DFT results

Q: What does DD-PBE0 on HSE06 geometries give for a C$_\text{O}$-Ga$_\text{Zr}$ pair in m-ZrO$_2$ (charge 0, spin 1/2, on the O site with 3 Zr at a mean 2.09 Å, about C1 symmetry, nucleus: Zr with 7 O at 2.05 to 2.30 Å and 1 C at 2.76 Å, 2.76 Å from the atom with the most spin) (remark: this charge is never the stable one; the isotropic part lacks core polarization)?
A: The Zr-91 spin-dipolar hyperfine constant A$_{dip}$ (A∥ = A$_{iso}$ + 2A_dip) is -2.62 MHz.

Q: What does DD-PBE0 on HSE06 geometries give for a Sr$_\text{Hf}$-Sr$_\text{Hf}$ pair in HfZrO$_4$ (Pc, No. 7) (polar orthorhombic phase, Hf and Zr in alternate (001) planes, charge -1, spin 1/2, about C1 symmetry, nucleus: Zr with 7 O at 2.03 to 2.38 Å, 2.11 Å from the atom with the most spin) (remark: this charge is never the stable one; the isotropic part lacks core polarization)?
A: The Zr-91 spin-dipolar hyperfine constant A$_{dip}$ (A∥ = A$_{iso}$ + 2A_dip) is 0.78 MHz.